Simulation summary

Crystal & System & Method & Remark & Result \\
\hline
densified a-SiO$_2$ & one Kr atom, at one supercell's bottleneck, ringed by 8 Si and 8 O atoms and centred 1.84 Å from the nearest atom of the empty host, with a closest Kr–O contact of 2.57 Å & PBE0-D3(BJ) on r2SCAN+rVV10 geometries & not checked against measurements; the glass is a bond-switching model & activation energy for permeation, from the gas phase to the top of the easiest path through the glass 2.18 eV; diffusion barrier (highest point on the lowest-barrier path through the glass, relative to the lowest-energy site) 2.35 eV \\
Si & interstitial yttrium, charge +1, spin 1, about C3v symmetry, nucleus: Si with 4 Si at 2.31 to 2.35 Å, 4.87 Å from the atom with the most spin, mean of 3 alike & r2SCAN on HSE06 geometries & the ground state is unsure; the isotropic part lacks core polarization & isotropic part of the ²⁹Si hyperfine tensor -7.73 MHz; axial component b of the ²⁹Si hyperfine tensor (A∥ = a + 2b) 0.15 MHz \\
adsorbed H$_2$S on bare Mo(110) & adsorbed as the whole molecule, 0.89 per square nanometre & RPA@PBEsol//r2SCAN+rVV10 & not checked against measurements; at best metastable, as a reacted form is lower in r2SCAN+rVV10 & adsorption energy (negative if bound) -1.00 eV \\
P21/c monoclinic phase of ZrO$_2$ with Gd dopants at 6.25% of cation sites and charge-neutralizing O vacancies at 1.56% of sites & stress-free, Zr$_{30}$Gd$_2$O$_{63}$ SQS supercell, one configuration & r2SCAN & not checked against measurements & relative energy with respect to the ferroelectric Pca2_1 phase -38.8 meV per formula unit \\
amorphous Al2O3 with 7.2 OH per nm² & reaction OH* + Hacac → acac* + H2O (Hacac = acetylacetone (enol)), 1.11 nm² cell, gas at 10 Pa & transition-state theory on ωB97M-V//r2SCAN+rVV10 & not checked against measurements; one patch of a glass that a learned potential made; other bonds change too; the slab has a lower form & Arrhenius-form activation energy for release of the gaseous product from the surface at 250 °C 0.77 eV; log10 k$_{des}$ (k$_{des}$ in s⁻¹) for the gaseous product at 250 °C 9.1 \\
splitting of surface-bound CH$_2$CH into surface-bound CH$_2$C and one hydrogen adatom on the molybdenum/silicon-terminated (110) face of tetragonal MoSi$_2$ & - & harmonic transition-state theory on RPBE//rev-vdW-DF2 & - & base-10 logarithm of the forward reaction rate constant in s⁻¹ at 200 °C 7.0; base-10 logarithm of the forward reaction rate constant in s⁻¹ at 300 °C 8.1; base-10 logarithm of the forward reaction rate constant in s⁻¹ at 400 °C 8.9; log10 of the reverse rate coefficient in s⁻¹ per surface site at 300 °C, for unit coverages of the reacting species 4.8 \\
hydroxylated ($\bar{1}$11) surface of monoclinic HfO$_2$ with terminal and bridging OH coverages of 2.3 and 2.3 nm⁻², respectively & reaction OH* + aniline → NHPh* + H2O, 1.31 nm² surface unit cell, gas-phase pressure of 10 Pa & transition-state theory on rev-vdW-DF2//r2SCAN+rVV10 & this method missed its lab check on sticking probabilities; a lower path may exist; an unconfirmed saddle; with estimated vibrations & Arrhenius activation energy of the reaction from the adsorbed state at 250 °C 1.16 eV; log10 of the rate constant from the adsorbed state in s⁻¹ at 250 °C 2.6; log k$_b$ (base 10, backward reaction, s⁻¹) at 250 °C 9.2; log10 of the reactive sticking probability at 250 °C -3.9 \\
α-AlF$_3$(01$\bar{1}$2) at its fivefold-coordinated site & reaction Al* + 3 F* + 2 PMe3(g) → Al vacancy + AlF3(PMe3)2(g) at a top Al atom (originally bonded to 5 F), surface unit cell of 1.92 nm² & rev-vdW-DF2//r2SCAN+rVV10 & not checked against measurements & net reaction energy per atom removed 2.69 eV \\
clean surface of InGaZnO$_4$ in the amorphous phase & O atom (bonded to H and O; donating an H bond to O) of intact adsorbed H2O2, at a coverage of 0.86/nm² & r2SCAN ΔSCF on r2SCAN+rVV10 geometries & not checked against measurements; one small patch, and a learned potential made the glass; at best metastable, as a reacted form is lower & initial-state part of the O 1s shift (relative to O bonded to H and O in gaseous H2O2) 0.21 eV \\
aqueous cleavage of the In-O bond of In(OH)2(H2O)-OSn(OH)3 (a cluster model of an oxide of In, Ga, Zn or Sn, such as IGZO or ITO) by acid hydrolysis with H3O⁺ & 3 extra explicit H2O, [etchant] = 1 M, hydrolysis pathway & ωB97M-V/SMD//B3LYP-D4 & this method missed its lab check; the metal has fewer neighbors than in many solids, so may react far more easily than its film; the metal may hold too few waters; ωB97M-V's barriers on metals are below measured ones; forms with a further bridge, which can be much lower, were left out & gas-phase electronic contribution to ΔG‡ at 25 °C 54.2 kJ/mol; continuum solvation term of the activation Gibbs energy ΔG‡ at 25 °C -15.8 kJ/mol; contribution of the zero-point energy change to the free energy of activation at 25 °C 4.8 kJ/mol; thermal enthalpy correction to ΔG‡ (excluding ZPE) at 25 °C -7.6 kJ/mol; -TΔS term in the Gibbs free energy barrier at 25 °C 16.3 kJ/mol \\
coincidence interface of B20 CoSi(001) with Ti-terminated TiN(111) & 6:15 supercell match, relative rotation 0°, with the strain (1.5% and -2.4%) applied to TiN & r2SCAN & not checked against measurements; an idealized interface; the interface was relaxed in a higher electronic state; its electronic or magnetic state is unsure & work of cleaving inside the CoSi, leaving its interfacial layer attached 3.14 J/m2 \\
isolated neutral Co–Ge atom pair & most stable electronic state found, E = 0 for the dissociated atoms & scalar-relativistic ωB97M-V & not checked against measurements & V(r = 0.6 Å) 742.7 eV; V(r = 0.7 Å) 440.0 eV; V(r = 0.8 Å) 264.1 eV; V(r = 0.9 Å) 159.2 eV; V(r = 1 Å) 96.81 eV; V(r = 1.1 Å) 58.91 eV \\
gas-phase dissociative ionization e⁻ + GeCl2(OMe2) → GeCl2⁺ + Me2O + 2 e⁻ & - & ωB97M-V//ωB97X-D3(BJ) & not checked against measurements & thermochemical reaction threshold ΔE(0 K) 10.81 eV \\
Sc impurity at the (11$\bar{2}$1) symmetric tilt boundary with [1$\bar{1}$00] tilt axis in hexagonal close-packed Ru & solute on the roomiest Ru site, 0.84 nm² of boundary per solute atom & r2SCAN & this method missed its lab check & energy change on moving the solute from a substitutional site in bulk Ru to the segregation site -0.58 eV \\
dissociative electron ionisation of an isolated AlH$_2$F molecule into AlH$_2$⁺, atomic fluorine and 2 outgoing electrons & - & B2GP-PLYP-D3(BJ)//ωB97X-D3(BJ) & not checked against measurements & thermochemical reaction threshold ΔE(0 K) 13.83 eV \\
isolated neutral Cl–Sb atom pair & lowest-energy state found, zero impact parameter, as a function of c.m. collision energy & scalar-relativistic CCSD(T) & not checked against measurements & r$_{min}$(E = 1 eV) 1.840 Å; r$_{min}$(E = 3 eV) 1.764 Å; r$_{min}$(E = 10 eV) 1.606 Å; r$_{min}$(E = 30 eV) 1.392 Å; r$_{min}$(E = 100 eV) 1.098 Å; r$_{min}$(E = 300 eV) 0.829 Å \\
the gas-phase dissociative electron attachment e⁻ + dmamp → (CH3)2NCH2C(CH3)2⁻ + O & parent molecule: 1-dimethylamino-2-methyl-2-propoxyl radical & ωB97M-V//ωB97X-D3(BJ) & not checked against measurements & thermochemical reaction threshold ΔE(0 K) 3.86 eV \\
c-BP & ruthenium atom occupying a boron lattice site, defect charge +1, conc. 1E20 cm-3, temp. 300 K, relaxation-time approx., w/o free-carrier scattering & PBEsol (partly with r2SCAN force constants) + T-matrix and Boltzmann transport & the same calculation in r2SCAN missed its lab check on dopants that give free carriers; from a small supercell, whose images affect the defect strongly & phonon frequency at 50% cumulative lattice thermal conductivity 5.6 THz; phonon MFP at 50% thermal conductivity accumulation 110 nm \\
decomposition of chemisorbed or physisorbed CH$_3$N(CH$_3$)CH$_2$CN(CH)CH$_3$ to surface-bound CH$_3$N(CH$_2$)CH$_2$CN(CH)CH$_3$ and H on Al/Co-terminated CoAl(110) & - & RPBE//rev-vdW-DF2 & not checked against measurements & surface reaction energy ΔE, each adsorbate in its own cell -0.18 eV \\
process e⁻ + Ti(SiH$_3$)$_4$ → Ti(SiH$_3$)$_3$⁻ + SiH$_3$ (DEA, gas phase) & - & r2SCAN-D4//ωB97X-D3(BJ) & not checked against measurements & thermochemical reaction threshold ΔE(0 K) -0.72 eV \\
amorphous In-Ga-Zn oxide (In:Ga:Zn = 2:2:1) & Ga atom (bonded to 4 O at 1.84 to 1.89 Å), defect-free, quenched sample 6 & r2SCAN & such values missed their lab check; a learned potential made the glass & C_Q (e²qQ/h) of ⁷¹Ga 16.4 MHz; asymmetry η$_Q$ of the quadrupole coupling tensor 0.36 \\
the gas-phase dissociative electron attachment e⁻ + WOBr4 → WBr4 + O⁻ & - & PBE0-D3(BJ)//ωB97X-D3(BJ) & not checked against measurements & thermochemical reaction threshold ΔE(0 K) 4.38 eV \\
gas-phase reaction AlH3(NCMe) → AlH3 + MeCN & NCMe: acetonitrile & ωB97M-V//PBE0-D3(BJ) & this method missed its lab check & bond dissociation enthalpy at 298 K 84.1 kJ/mol; G(products) − G(reactants) at 298 K and 1 bar 47 kJ/mol; G(products) − G(reactants) at 500 K and 1 bar 20 kJ/mol; G(products) − G(reactants) at 700 K and 1 bar -6 kJ/mol \\
hexagonal MgB$_2$ & - & RPBE + Boltzmann transport & the same calculation in r2SCAN missed its lab check & a-axis phonon-limited resistivity at 673 K 24.6 μΩ·cm; c-axis phonon-limited resistivity at 673 K 22.7 μΩ·cm; ρ$_{ph}$,avg at 673 K (average over directions) 23.9 μΩ·cm \\
gaseous RuClBr2 & name: dibromochlororuthenium & ωB97M-V//ωB97X-D3(BJ) & - & ΔE(quartet → sextet) excluding zero-point energy 0.36 eV; doublet–quartet electronic energy gap (E$_D$ − E$_Q$) 0.42 eV \\
gaseous Hf(OB(OSiH3)2)(CH3O)(MeCp)(CH3) & - & ωB97X-D3(BJ) & - & dipole moment 3.24 D \\
amorphous Si$_2$N$_2$O surface model with NH$_2$, OH and NH groups at respective areal densities of 1.7, 3.4 and 3.4 nm⁻² & reaction Ru(tmm)(CO)3 → RuC7H6O3* (in which the surface's Si-N bond parts; Ru(tmm)(CO)3 = tricarbonyl(trimethylenemethane)ruthenium), 1.18 nm² surface unit cell, gas-phase pressure of 10 Pa & transition-state theory on r2SCAN+rVV10 & this method missed its lab check on sticking probabilities; its edge-sharing tetrahedra may be unusually reactive; one patch of a glass that a learned potential made; the slab has a lower form; with estimated vibrations & log10 of the attempt frequency for reaction from the adsorbed state in s⁻¹ at 250 °C 12.5; log10 of the rate constant from the adsorbed state in s⁻¹ at 250 °C -8.1 \\
aqueous cleavage of the In-O bond of In(OH)2(H2O)-OSn(OH)3 (a cluster model of an oxide of In, Ga, Zn or Sn, such as IGZO or ITO) by H3PO4 & 3 extra explicit H2O, [etchant] = 1 M, incoming ligand coordinates to the metal first & ωB97M-V/SMD//B3LYP-D4 & this method missed its lab check; the change with temperature is unreliable; the metal has fewer neighbors than in many solids, so may react far more easily than its film; the metal may hold too few waters; ωB97M-V's barriers on metals are below measured ones; forms with a further bridge, which can be much lower, were left out & overall free-energy barrier ΔG‡ (80 °C, largest climb from the reactants or any earlier minimum) 43.8 kJ/mol; log10 of the reaction rate per bond in 1/s from the Eyring equation at 80 °C with 1 M etchant 6.4; overall free-energy barrier ΔG‡ (160 °C, largest climb from the reactants or any earlier minimum) 45.2 kJ/mol; log10 of the reaction rate per bond in 1/s from the Eyring equation at 160 °C with 1 M etchant 7.5 \\
pristine (111) facet of Cu & ordered monolayer of the thiol C11H25NS (R-SH → RS* + ½ H2, R = 11-aminoundecyl), surface density 5.21 molecules per nm², 2 in each cell & rev-vdW-DF2 & not checked against measurements; without the metal adatoms that real thiolates bind & monolayer formation energy per molecule from the uncoated substrate and the vapor (negative values favorable) -2.06 eV; SAM formation energy per area vs the unfunctionalized surface and gas-phase precursor (favorable when negative) -10.7 eV/nm² \\
reaction InHF(g) + e⁻ → InF⁻(g) + H(g) & - & r2SCAN-D4//ωB97X-D3(BJ) & not checked against measurements & thermochemical reaction threshold ΔE(0 K) 0.51 eV \\
gas-phase reaction TaH5 + NH3 → TaH4(NH2) + H2 & - & ωB97M-V & not checked against measurements; the reactants first form a complex; the barrier from the reactants' complex may be much higher & ΔH‡ (298 K), one step, relative to separated reactants -31.2 kJ/mol; G$_{TS}$ − ΣG(separated reactants) at 298 K and 1 bar, one step 11 kJ/mol; G$_{TS}$ − ΣG(separated reactants) at 500 K and 1 bar, one step 40 kJ/mol; G$_{TS}$ − ΣG(separated reactants) at 700 K and 1 bar, one step 69 kJ/mol; single-step activation entropy from isolated reactants at T = 298 K, p = 1 bar -143 J/(mol K) \\
gaseous SeH2 & - & PBE0-D3(BJ) & - & Se-H bond distance, center to ligand 1.464 Å; intrinsic atomic orbital charge on the central Se -0.17 e; atoms-in-molecules (AIM) charge of the central Se atom 0.18 e \\